Computed values

GGA-PBEsol run on Al3BSb3As [Amm2] finished: Hill shear modulus = 37.90 GPa, Young's modulus E in the Hill approximation = 95.39 GPa, highest zone-center phonon frequency of the computed cell = 526.3 cm^-1, ΔH_mix relative to Al3BSb4 (Amm2) and Al3BAs4 (Amm2) = -39.93 meV per atom, νH = 0.259, calculated Vickers hardness (empirical relation) = 5.723 GPa
rMS-RPBEl run on Nb4SiCN2 [No. 25] finished: volume per atom = 12.5 A^3/atom
SevenNet-0 (machine-learned potential) run on Ta3PtN (tantalum platinum nitride) [No. 221] finished: vL (polycrystal) = 4.581 km/s, speed of sound (shear waves, polycrystal) = 2.055 km/s, ΘD (elastic) = 279.3 K
r²SCAN run on intermetallic NiAg5 [No. 65] (remark: without LO-TO splitting) finished: highest-frequency Γ mode without LO–TO splitting = 182 cm^-1
GGA-PBEsol run on ordered In0.25Al0.75P0.5As0.5 [No. 38] (remark: without LO-TO splitting) finished: highest-frequency Γ mode without LO–TO splitting = 405 cm^-1
r²SCAN run on Cs3NbSe3Te [R3m] finished: volume per atom = 42.5 A^3/atom
MACE-MPA-0 (machine-learned potential) run on intermetallic Sc2NiAl8 [No. 123] finished: min. optical phonon freq. at Γ (imag. as negative) = 122.8 cm^-1
HSE run on BaCu3Si (barium copper silicide) [No. 160] finished: min. optical phonon freq. at Γ (imag. as negative) = 35.74 cm^-1